{"formula": "triclinic Pd₄Au₇", "sg": "P1̄", "xc": "EAM (force field)", "B_0 [GPa]": 174}
{"formula": "LaYSbO2", "sg": "I4mm", "xc": "MACE-MPA-0 (machine-learned potential)", "elastic stiffness constant C44 [GPa]": 11.12, "Poisson's ratio (Voigt–Reuss–Hill average)": 0.363, "speed of sound (longitudinal, polycrystalline) [km/s]": 4.192, "shear sound speed (polycrystalline) [km/s]": 1.942, "Debye temperature Θ_D from the average sound velocity [K]": 234.9}
{"formula": "cubic perovskite BaMoO3", "sg": "Pm-3m", "case": "Cr substituting for Mo, 1 in 8", "xc": "DFT (PBEsol)", "remark": "doubtful", "net μ_spin per cell [Bohr magnetons]": 3.125}
{"formula": "tetragonal ordered Mg₀.₅Zn₀.₅Pd", "sg": "P4/mmm", "case": "(110) face, 4.2 Å thick", "xc": "vdW-DF3-opt1", "remark": "doubtful: it includes the strain energy of another functional's geometry", "γ_surf [J/m^2]": 1.45}